Computed values

InAl2N3 [Cm], neutral vacant N site (site 5 of 6), 36-atom cell, from the pure elements; DFT (PBEsol) (remark: doubtful: it includes the strain energy of another functional's geometry); E_f: 4.39 eV
InAl2AsSb2 [P3m1], (11-20) facet, 8.7 Å film; WC; electron affinity χ: 4.05 eV